Computed values

| compound | symmetry | theory | result |
|---|---|---|---|
| cubic LiScC | F-43m, cubic | PBEsol | elastic stiffness coefficient c44 48.37 GPa; isotropic Poisson ratio (VRH) 0.247; longitudinal wave velocity of the polycrystalline aggregate 8.380 km s⁻¹; transverse wave speed c_T in a polycrystalline solid 4.860 km s⁻¹; θ_D^el 696.1 K |
| rhombohedral Te2P2Se | R-3m, rhombohedral | MACE-MPA-0+D3(BJ) (machine-learned potential) | elastic stiffness coefficient c44 20.28 GPa; isotropic Poisson ratio (VRH) 0.276 |
| MgIrRhAl | F-43m | HSE06 | elastic stiffness coefficient c44 111.8 GPa; isotropic Poisson ratio (VRH) 0.255; longitudinal wave velocity of the polycrystalline aggregate 5.728 km s⁻¹; transverse wave speed c_T in a polycrystalline solid 3.287 km s⁻¹; θ_D^el 454.0 K |
| tetragonal TiAu2Cu | P4/mmm, tetragonal | PET-OMat-S (machine-learned potential) | elastic stiffness coefficient c44 76.39 GPa; isotropic Poisson ratio (VRH) 0.396 |
| trigonal ordered Cd0.75Hg0.25S0.5Se0.5 | P3m1, trigonal | PBEsol | elastic stiffness coefficient c44 13.44 GPa; isotropic Poisson ratio (VRH) 0.373; longitudinal wave velocity of the polycrystalline aggregate 3.584 km s⁻¹; transverse wave speed c_T in a polycrystalline solid 1.612 km s⁻¹; θ_D^el 181.5 K |
| tetragonal TiRu4 | I4/m, tetragonal | PET-MAD-S 1.6 (machine-learned potential) | elastic stiffness coefficient c44 141.3 GPa; isotropic Poisson ratio (VRH) 0.315; longitudinal wave velocity of the polycrystalline aggregate 5.884 km s⁻¹; transverse wave speed c_T in a polycrystalline solid 3.059 km s⁻¹; θ_D^el 422.9 K |
| tetragonal IrPt2Sn | P4/mmm, tetragonal | PET-OMat-S (machine-learned potential) | elastic stiffness coefficient c44 98.59 GPa; isotropic Poisson ratio (VRH) 0.326; longitudinal wave velocity of the polycrystalline aggregate 4.270 km s⁻¹; transverse wave speed c_T in a polycrystalline solid 2.171 km s⁻¹; θ_D^el 285.4 K |
| tetragonal K2NaNbO8 | I-42m, tetragonal | PBEsol | elastic stiffness coefficient c44 -1.80 GPa |
| hexagonal PtZn2Ge | P63/mmc, hexagonal | PET-OMat-S (machine-learned potential) | elastic stiffness coefficient c44 18.77 GPa; isotropic Poisson ratio (VRH) 0.410; longitudinal wave velocity of the polycrystalline aggregate 3.685 km s⁻¹; transverse wave speed c_T in a polycrystalline solid 1.438 km s⁻¹; θ_D^el 190.6 K |
| tetragonal ordered K0.5Na0.5TlSi | P4mm, tetragonal | PET-OMat-S (machine-learned potential) | elastic stiffness coefficient c44 6.07 GPa; isotropic Poisson ratio (VRH) 0.352; longitudinal wave velocity of the polycrystalline aggregate 2.593 km s⁻¹; transverse wave speed c_T in a polycrystalline solid 1.238 km s⁻¹; θ_D^el 134.6 K |
| rhombohedral ordered Mg0.25Cd0.75S0.25Te0.75 | R3m, rhombohedral | PET-OMat-S (machine-learned potential) | elastic stiffness coefficient c44 11.52 GPa; isotropic Poisson ratio (VRH) 0.338; longitudinal wave velocity of the polycrystalline aggregate 3.372 km s⁻¹; transverse wave speed c_T in a polycrystalline solid 1.667 km s⁻¹; θ_D^el 173.3 K |
| tetragonal Ga2AlBN4 | P-42m, tetragonal | PET-OMat-S (machine-learned potential) | elastic stiffness coefficient c44 179.8 GPa; isotropic Poisson ratio (VRH) 0.227; H_V (empirical estimate) 21.09 GPa; longitudinal wave velocity of the polycrystalline aggregate 8.961 km s⁻¹; transverse wave speed c_T in a polycrystalline solid 5.325 km s⁻¹; θ_D^el 819.5 K |
| tetragonal In2BP3 | I-4m2, tetragonal | PET-OMat-S (machine-learned potential) | elastic stiffness coefficient c44 45.29 GPa; isotropic Poisson ratio (VRH) 0.292; H_V (empirical estimate) 5.751 GPa; longitudinal wave velocity of the polycrystalline aggregate 5.395 km s⁻¹; transverse wave speed c_T in a polycrystalline solid 2.922 km s⁻¹; θ_D^el 353.7 K |
| Hg3ZnS4 | R3m | PBEsol | elastic stiffness coefficient c44 16.49 GPa; isotropic Poisson ratio (VRH) 0.369; longitudinal wave velocity of the polycrystalline aggregate 3.538 km s⁻¹; transverse wave speed c_T in a polycrystalline solid 1.612 km s⁻¹; θ_D^el 188.2 K |
| tetragonal ZrTiGe | I4/mmm, tetragonal | SevenNet-l3i5 (machine-learned potential) | elastic stiffness coefficient c44 48.41 GPa; isotropic Poisson ratio (VRH) 0.332 |
| cubic LiScPtSi | F-43m, cubic | PBEsol | elastic stiffness coefficient c44 97.57 GPa; isotropic Poisson ratio (VRH) 0.279; longitudinal wave velocity of the polycrystalline aggregate 5.370 km s⁻¹; transverse wave speed c_T in a polycrystalline solid 2.973 km s⁻¹; θ_D^el 404.9 K |
| rhombohedral InAlS3 | R3c, rhombohedral | PET-OMAD-S (machine-learned potential) | elastic stiffness coefficient c44 35.34 GPa; isotropic Poisson ratio (VRH) 0.303; longitudinal wave velocity of the polycrystalline aggregate 5.797 km s⁻¹; transverse wave speed c_T in a polycrystalline solid 3.082 km s⁻¹; θ_D^el 382.5 K |
| tetragonal Ru2CuZn | P4mm, tetragonal | PET-MAD-S 1.6 (machine-learned potential) | elastic stiffness coefficient c44 126.4 GPa; isotropic Poisson ratio (VRH) 0.305; longitudinal wave velocity of the polycrystalline aggregate 5.239 km s⁻¹; transverse wave speed c_T in a polycrystalline solid 2.775 km s⁻¹; θ_D^el 392.1 K |
| BaSrZnGa | R3m | PET-OMat-S (machine-learned potential) | elastic stiffness coefficient c44 1.43 GPa; isotropic Poisson ratio (VRH) 0.401 |
| tetragonal MgAg2GeS4 | I-4, tetragonal | MACE-MPA-0 (machine-learned potential) | elastic stiffness coefficient c44 21.46 GPa; isotropic Poisson ratio (VRH) 0.374; longitudinal wave velocity of the polycrystalline aggregate 4.236 km s⁻¹; transverse wave speed c_T in a polycrystalline solid 1.901 km s⁻¹; θ_D^el 224.4 K |
| tetragonal MoFe2GaN | P4/mmm, tetragonal | SevenNet-l3i5 (machine-learned potential) | elastic stiffness coefficient c44 54.13 GPa; isotropic Poisson ratio (VRH) 0.367; longitudinal wave velocity of the polycrystalline aggregate 6.489 km s⁻¹; transverse wave speed c_T in a polycrystalline solid 2.975 km s⁻¹; θ_D^el 443.2 K |
| ZnSnBr6 | R-3 | PET-MAD-S 1.6+D3(BJ) (machine-learned potential) | elastic stiffness coefficient c44 19.51 GPa; isotropic Poisson ratio (VRH) 0.268; longitudinal wave velocity of the polycrystalline aggregate 3.376 km s⁻¹; transverse wave speed c_T in a polycrystalline solid 1.899 km s⁻¹; θ_D^el 209.4 K |
| trigonal Zn6S3SeTe2 | P3m1, trigonal | PET-OMAD-S (machine-learned potential) | elastic stiffness coefficient c44 23.95 GPa; isotropic Poisson ratio (VRH) 0.306; longitudinal wave velocity of the polycrystalline aggregate 4.411 km s⁻¹; transverse wave speed c_T in a polycrystalline solid 2.332 km s⁻¹; θ_D^el 274.7 K |
| tetragonal Ca2AuAl7 | P-4m2, tetragonal | MACE-MPA-0 (machine-learned potential) | elastic stiffness coefficient c44 26.79 GPa; isotropic Poisson ratio (VRH) 0.303; longitudinal wave velocity of the polycrystalline aggregate 5.105 km s⁻¹; transverse wave speed c_T in a polycrystalline solid 2.715 km s⁻¹; θ_D^el 329.9 K |
| tetragonal Cu2In2SnSb | P-4m2, tetragonal | MACE-MPA-0 (machine-learned potential) | elastic stiffness coefficient c44 10.17 GPa; isotropic Poisson ratio (VRH) 0.390; longitudinal wave velocity of the polycrystalline aggregate 3.160 km s⁻¹; transverse wave speed c_T in a polycrystalline solid 1.344 km s⁻¹; θ_D^el 159.2 K |
| cubic MgPtIn | F-43m, cubic | HSE06 | elastic stiffness coefficient c44 20.48 GPa; isotropic Poisson ratio (VRH) 0.386; longitudinal wave velocity of the polycrystalline aggregate 3.687 km s⁻¹; transverse wave speed c_T in a polycrystalline solid 1.591 km s⁻¹; θ_D^el 193.5 K |
| MgBeSn2P4 | I-4 | PET-OMAD-S (machine-learned potential) | elastic stiffness coefficient c44 42.02 GPa; isotropic Poisson ratio (VRH) 0.291; longitudinal wave velocity of the polycrystalline aggregate 5.397 km s⁻¹; transverse wave speed c_T in a polycrystalline solid 2.930 km s⁻¹; θ_D^el 347.3 K |
| Ba2CuZn | R3m | PET-OMat-S (machine-learned potential) | elastic stiffness coefficient c44 1.54 GPa; isotropic Poisson ratio (VRH) 0.268; longitudinal wave velocity of the polycrystalline aggregate 1.835 km s⁻¹; transverse wave speed c_T in a polycrystalline solid 1.033 km s⁻¹; θ_D^el 101.3 K |
| hexagonal Hg3S2Se | P63mc, hexagonal | PET-MAD-S 1.6 (machine-learned potential) | elastic stiffness coefficient c44 11.66 GPa; isotropic Poisson ratio (VRH) 0.377; longitudinal wave velocity of the polycrystalline aggregate 3.034 km s⁻¹; transverse wave speed c_T in a polycrystalline solid 1.350 km s⁻¹; θ_D^el 150.5 K |
| rhombohedral MgTi2C | R3m, rhombohedral | PET-OMat-S (machine-learned potential) | elastic stiffness coefficient c44 27.68 GPa; isotropic Poisson ratio (VRH) 0.262 |
| La2SbTe | P4/mmm | PET-OMat-S (machine-learned potential) | elastic stiffness coefficient c44 13.32 GPa; isotropic Poisson ratio (VRH) 0.296; longitudinal wave velocity of the polycrystalline aggregate 3.748 km s⁻¹; transverse wave speed c_T in a polycrystalline solid 2.019 km s⁻¹; θ_D^el 206.1 K |
| YTiPt4Al2 | P-6m2 | PET-OMat-S (machine-learned potential) | elastic stiffness coefficient c44 27.25 GPa; isotropic Poisson ratio (VRH) 0.363; longitudinal wave velocity of the polycrystalline aggregate 4.196 km s⁻¹; transverse wave speed c_T in a polycrystalline solid 1.944 km s⁻¹; θ_D^el 250.6 K |